In2Ca3O6 (space group No. 139)
functional: RS-DDH
calculated lowest direct band-gap energy E_dir: 4.139 eV
median of the energy distribution of optical transitions: 9.796 eV

Al6AsP5 (space group Cm)
functional: GGA-PBEsol
calculated lowest direct band-gap energy E_dir: 1.592 eV

SiSb (space group R3m)
functional: HSE12
calculated lowest direct band-gap energy E_dir: 1.764 eV

Li4BaAs2 (space group No. 166), with the lattice vectors of BaLi4Sb2
functional: GGA-PBEsol
calculated lowest direct band-gap energy E_dir: 0.907 eV

SrGeF6 (space group R-3m)
functional: SCAN
calculated lowest direct band-gap energy E_dir: 6.577 eV

C5H5Cl3Zr (space group No. 11), at 1.5 GPa
functional: HSE06+D3
calculated lowest direct band-gap energy E_dir: 4.615 eV

RhCs3F6 (space group No. 12), ε = +2% along [010], all other strain components zero
functional: HSE06
calculated lowest direct band-gap energy E_dir: 4.656 eV

Cu2Rb2STe (space group No. 38), ε = +3% along [010], all other strain components zero
functional: r²SCAN
calculated lowest direct band-gap energy E_dir: 1.707 eV